HSE06 predicts that Ca2YW2O12As(116) surface [I41/a] (O termination above O, O and O, from the bulk band edges) has a valence band maximum below the vacuum level of 8.77 eV.

HSE06 gives the (0001) surface of SiH [P-3m1] (ending in H over Si, from the bulk band edges) a valence band maximum below the vacuum level of 5.57 eV.

HSE06 predicts that AlCsCl4(100) surface [Pnma] (Cl termination above Cs, from the bulk band edges) has a valence band maximum below the vacuum level of 7.97 eV.

r2SCAN predicts that NbCuO3(100) surface [P21/c] (O termination above CuNbO, from the bulk band edges) has a valence band maximum below the vacuum level of 5.32 eV.